Computed values

ZnMnGa4S8 in P-4, at a temperature of 300 K
functional: r²SCAN
lattice heat conductivity: 12 W/m·K
κ_L (isotopically pure): 12 W/m·K
lattice thermal conductivity at a grain size of 100 nm: 5.0 W/m·K
phonon thermal diffusivity: 6.7 mm²/s
constant-volume heat capacity: 1.73 MJ/(m³ K)
heat-capacity-weighted anharmonic linewidth-to-frequency ratio in percent: 0.93